Computed values

formula, space group, case, method, result
KTi4Mo2N7(0001) slab, "P-3m1, No. 164", -, DFT-r2SCAN, workfunction 2.26 eV
barium thorate, "Pnma, No. 62", site: Th, "an estimate of Ce³⁺'s light (r2SCAN+U ΔSCF and a learned potential's force constants, scaled to measurement)", predicted energy of the 5d–4f luminescence of Ce³⁺ 2.65 eV
tetragonal SrHfO3, I4/mcm, -, DFT-r2SCAN, net spin moment 0.00 μB per atom
KCdAs, "Pnma, No. 62", elements: metals, r2SCAN+rVV10, minimum site-exchange energy of two unlike atoms 2.07 eV
Rb2PtSn3, P-62m, -, DFT-HSE06, computed bandgap energy 0.00 eV
defect chalcopyrite cobalt thiogallate, -, -, r2SCAN+rVV10, density 3.82 g/cc; decomposition energy ΔEd (compound minus competing phases) -17 meV per atom; energy of cohesion 4.08 eV/atom
CoAuO2, "P63/mmc, No. 194", -, r2SCAN+U, cell volume per atom 11.0 Å3/atom
PdPbSn, "Cmce, No. 64", -, DFT-r2SCAN, net spin moment 0.00 μB per atom